Simulation summary

gaseous SbEt3, name: triethylantimony / binary-encounter-Bethe (BEB) theory on Hartree-Fock orbitals with an ωB97M-V threshold (remark: not checked against measurements) / total ionisation cross section σ_ion for 10 eV electrons 0.647 Å² / total ionisation cross section σ_ion for 12 eV electrons 1.68 Å² / total ionisation cross section σ_ion for 15 eV electrons 3.68 Å² / total ionisation cross section σ_ion for 20 eV electrons 8.50 Å² / total ionisation cross section σ_ion for 30 eV electrons 15.3 Å² / total ionisation cross section σ_ion for 50 eV electrons 20.6 Å²
splitting of chemisorbed RuO3(OH) into adsorbed RuO4 and a hydrogen adatom on Al-terminated RuAl(100) / harmonic transition-state theory on RPBE//rev-vdW-DF2 (remark: the surface itself rearranges) / base-10 logarithm of the per-site reverse rate constant in s⁻¹ at 300 °C and unit coverages 3.1
Au_ad on free-standing ML β-Sb / rev-vdW-DF2 (remark: depends on the cell's size; not checked against measurements) / binding energy of the free neutral atom to the sheet (positive if bound) 2.00 eV
C in Fd-3m, silicon hopping between interstitial positions, path: the lowest for long-range travel, charge 0 / DFT-r2SCAN (remark: a change of spin could lower the barrier; this method missed its lab check) / pressure derivative of the migration barrier, dE_m/dP -1.6 Å^3 / biaxial strain sensitivity of the activation energy for migration, (001) plane, tension positive, signed minimum over orientations 44 meV/% / rate of change of the diffusion barrier with equibiaxial tensile strain in the (001) plane, highest value over orientations 132 meV/% / min. dE_m/dε over orientations (uniaxial stress ∥ [110], tensile ε > 0) -240 meV/% / (∂E_m/∂ε)_max over orientations, uniaxial stress along [110], tension positive 310 meV/%
polar orthorhombic (Pca21) Hf0.5Zr0.5O2 with Sc on 6.25% of the cation sites, compensating vacancies on 1.56% of the O sites and uncompensated vacancies on 3.12% of the O sites, stress-free, one quasi-random Hf15Zr15Sc2O61 cell, single domain, axis 1 the long one and 3 along the polarization as counted from fluorite / DFT-r2SCAN (remark: not checked against measurements) / elastic modulus C44 83 GPa / elastic modulus C55 78 GPa / elastic modulus C66 112 GPa
reactant complex of the gas-phase reaction CoCp(CO) + Si(OH)2(OSiH3)2 → CoH(OSi(OH)(OSiH3)2)Cp(CO), triplet; second reactant: a molecular model of a geminal silanol; surface modeled: silica / PW6B95-D3(BJ)//ωB97X-D3(BJ) (remark: not checked against measurements) / enthalpy minus the summed enthalpies of the isolated reactants, all at 298 K -44.6 kJ mol⁻¹
initially bare Si(100), with buckled dimers (p(2×2)), after adsorbing 6.8 HCl per nm², 1.18 nm² cell / r2SCAN+rVV10 (remark: a rebuilt layer, which a real surface needn't reach; from a provisional projection) / ⟨ICOHP⟩ of Cl–Si bonds, added Cl bound to 1 Si -7.27 eV / mean Cl-Si bond order (ICOBI) for added Cl bonded to 1 Si 0.90
reaction ClNO2(g) + e⁻ → ClNO⁻(g, weakly bound fragment complex) + O(g) / B2GP-PLYP-D3(BJ)//ωB97X-D3(BJ) (remark: not checked against measurements) / thermodynamic energy threshold E_thr at 0 K 0.75 eV
an isolated pair of neutral H and Zr atoms, lowest electronic state found / scalar-relativistic r2SCAN / energy of the second-lowest electron configuration found relative to the lowest at r = 0.6 Å 0.32 eV / energy of the second-lowest electron configuration found relative to the lowest at r = 0.7 Å 0.10 eV / energy of the second-lowest electron configuration found relative to the lowest at r = 0.8 Å 0.06 eV / energy of the second-lowest electron configuration found relative to the lowest at r = 0.9 Å 0.14 eV / energy of the second-lowest electron configuration found relative to the lowest at r = 1 Å 0.11 eV / energy of the second-lowest electron configuration found relative to the lowest at r = 1.1 Å 0.04 eV
CHCCHCO on the (111) surface of rhodium / r2SCAN+rVV10//rev-vdW-DF2 (remark: the same calculation in rev-vdW-DF2 missed its lab check on binding energies; the slab's lower magnetic state isn't used) / harmonic Gibbs free energy of adsorption at 10 Pa and 200 °C -3.10 eV / harmonic Gibbs free energy of adsorption at 10 Pa and 300 °C -2.78 eV / harmonic Gibbs free energy of adsorption at 10 Pa and 400 °C -2.46 eV
m-ZrO2, iron atom occupying a zirconium lattice site, charge +2, spin 3, about C1 symmetry, nucleus: O with 1 Fe at 2.21 Å and 2 Zr at 2.25 to 2.30 Å, 2.21 Å from the atom with the most spin / r2SCAN on HSE06 geometries / ¹⁷O quadrupolar coupling constant C_Q -12.9 MHz / atomic spin population (Voronoi partitioning) 0.923 electrons
substitutional F at the O site in an amorphous HfO2 stack between W(110) electrodes with 6.2 extra O/nm², mixed Hf/W site (1 Hf, 2 W), 1.6 Å from the electrode's outermost plane at interface 1, 8.8×10¹³ cm⁻² / DFT-r2SCAN (remark: one site in one model) / number of electrons transferred from the defect to the electrode (Bader) 0.48 / nearest-neighbour distance of the F atom (F–Hf) 2.14 Å / Bader effective charge of the F atom (negative = electrons gained) -0.80 e
surface obtained from the bare (111) face of bixbyite-structured In2O3 by exchanging 1.7 O per nm² for 2 Cl apiece, 1.78 nm² supercell / r2SCAN+rVV10 (remark: from a provisional projection) / ICOHP_avg,before of retained In–O back bonds for surface In that ends up bonded to 1 added Cl -3.48 eV / post-modification mean ICOHP of surviving back bonds to O at surface In bonded to 1 added Cl -3.52 eV
gaseous TeH(OSiMe3), name: hydrido(trimethylsiloxo)tellurium / binary-encounter-Bethe (BEB) theory on Hartree-Fock orbitals with an ωB97M-V threshold (remark: not checked against measurements) / total ionisation cross section σ_ion for 70 eV electrons 18.1 Å² / total ionisation cross section σ_ion for 100 eV electrons 17.4 Å² / total ionisation cross section σ_ion for 200 eV electrons 13.5 Å² / total ionisation cross section σ_ion for 500 eV electrons 7.76 Å² / total ionisation cross section σ_ion for 1000 eV electrons 4.67 Å²
amorphous mixed oxide of indium, gallium and zinc in the atomic proportions 2:3:1, Ga atom (bonded to 5 O; 3.65 Å from the defect) at interstitial H (charge +1; as a hydroxyl; nearest metals Ga at 2.4 Å, Zn at 2.8 Å, In at 2.8 Å, In at 3.4 Å and In at 3.5 Å) / DFT-r2SCAN (remark: not checked against measurements; a learned potential made the glass; without the cell's charged background, about 0.2 eV higher per unit of positive charge; with the core hole its sign may differ) / initial-state Ga 1s core-level binding energy shift relative to the Ga average in the defect-free film 0.41 eV / initial-state Ga 1s core-level binding energy shift relative to the same atom in the defect-free structure 0.17 eV
bare α-Al2O3 (0001) substrate, surface Al atom (bonded to 3 O, and to F of the adsorbate; 0.3 Å above the adsorbate-free surface's top heavy atom) beside intact adsorbed ClF3, at a coverage of 0.73/nm² / r2SCAN ΔSCF on r2SCAN+rVV10 geometries (remark: its lab check passed, but had no case like this; at best metastable, as a reacted form is lower) / XPS chemical shift of Al 2p3/2 from the substrate component 0.01 eV / initial-state term of ΔE_B(Al 2p3/2) relative to the substrate line -0.41 eV / final-state contribution to the Al 2p3/2 core-level shift relative to the substrate peak 0.42 eV